First-principles data

HSE06@PBE run on Li2NbBiO6 [R-3], (11-20) surface, 5.3 Å film finished: conduction band minimum below the vacuum level = 5.48 eV
PBEsol run on orthorhombic HfTiSi2 [No. 26] finished: lattice parameter a = 3.689 angstrom, length of lattice vector b = 5.098 angstrom, unit cell dimension c = 6.676 angstrom, calculated density = 7.473 g cm⁻³, mean distance to the closest neighbouring atom = 2.517 angstrom, separation of the closest pair of atoms = 2.414 angstrom
r2SCAN run on orthorhombic PtNi3Al4 (100) [No. 65], 8.7 Å film finished: mean density of states in a window of roughly ±0.2 eV centred on EF = 0.497 states/eV per atom
PBEsol run on trigonal MgZnO2 (11-20) [No. 156], 6.5 Å film finished: ionization energy = 5.81 eV
PBEsol run on MnP-type NiGe (001), 11.5 Å film finished: mean density of states in a window of roughly ±0.2 eV centred on EF = 0.456 states/eV per atom
PBEsol run on AsI3, sheet finished: lattice parameter a = 7.092 angstrom, height difference Δz between the highest and lowest atoms = 3.325 angstrom
PBEsol run on monoclinic TiPt3Si4 [No. 6], neutral platinum vacancy (V_Pt) (site 1 of 3), 32-atom cell, from the pure elements finished: formation enthalpy = 2.08 eV
HSE06@PBE run on zincospiroffite (Zn2Te3O8), (001) slab, 17.3 Å film finished: calculated direct band gap = 4.823 eV